Calculated properties

Compound; Symmetry; Theory; Formation enthalpy [eV atom⁻¹]
KAgBr₆; P-1; r²SCAN+rVV10; -0.55
Cd₂AuPuO₆; C2/m; r2SCAN meta-GGA; -1.64
MnNbVO₆; Pca2₁; r²SCAN+U; -2.59
C₂₀H₂₂Br₂I₂N₈O₄S₂; P-1; r²SCAN+rVV10; -0.19
La3ZnAlSe7; P63; r²SCAN+rVV10; -1.83
CsNa₂Bi; P-3m1; r²SCAN+rVV10; -0.51
KBaUBr₆; P-31c; r²SCAN+U; -2.06
Pd₁₄ZnBi; P4/mmm; r2SCAN meta-GGA; -0.15
TlAgTiTe₃; P2₁/m; r²SCAN+rVV10; -0.53
Hf₂V₃Ga₄; P2₁/c; r2SCAN meta-GGA; -0.45
La₂CoPdC; P4/mmm; r2SCAN meta-GGA; -0.44
Ni₁₂Pt₃Zn; P4/mmm; r2SCAN meta-GGA; -0.09
NaSrAg₂Te₄; I4mm; r²SCAN+rVV10; -0.76
Sr₂CaZn₂Ge₂; R-3m; r²SCAN+rVV10; -0.53
La2Mg6In3; P-62m; r2SCAN meta-GGA; -0.29
CaAu₂Ga₅; Immm; r2SCAN meta-GGA; -0.35
Ca₂MgSn; Fm-3m; r2SCAN meta-GGA; -0.47
TlCuGa₂Br₈; P-3; r²SCAN+rVV10; -0.85
KVHSe2O7; P21/m; r²SCAN+U; -1.55
PtBe; Pm-3m; r2SCAN meta-GGA; -0.77
Ca₃NiZn₃; C2/m; r2SCAN meta-GGA; -0.24
Sc₂Pd₂Ga₃; C2/m; r2SCAN meta-GGA; -0.78
Li₂Cr₂PaO₇; Cm; r²SCAN+U; -2.68
InRhTeO6; P-31c; r2SCAN meta-GGA; -1.29